compound; space group; case; functional; result; measured
Ca3InO; Pm-3m; (100) surface; r²SCAN; γ_surf 0.8 J m-2; -
BaAg3Zn2; Cmcm; -; r2SCAN+rVV10; "G 21 GPa; modulus of elasticity in tension 56 GPa"; -
Zr2Cd3In3; Pmmm; (001) surface; learned potential, on a structure that it relaxed and DFT didn't; adsorption energy of CO predicted by a machine-learned interatomic potential on its own optimized structure, with no DFT optimization -1.59 eV; -
Ge2 Mo3 V3; R32; (10-11) face; PET-MAD; MLIP molecular adsorption energy of H2O (MLIP-relaxed structures) -0.83 eV; -
ordered AlSb0.5P0.5; P-4m2; -; r2SCAN+rVV10; volume 24 Å^3/atom; -
Cs2AgBiBr6; Fm-3m; -; optB86b-vdW; "density 4.93 g cm⁻³; energy relative to competing phases -2 meV/atom"; -
N2 O6 Sr1; Pa-3; -; HSE; "theoretical smallest direct gap 5.98 eV; theoretical E_g (with SOC) 5.97 eV; density 2.91 g cm⁻³; energy relative to competing phases -381 meV/atom"; density = 2.986 g/cm³ (single crystal, 293 K)
Ba4 Mo3 O10; I4/mmm; -; r2SCAN+U; total magnetic moment per atom 0.0 μB per atom; -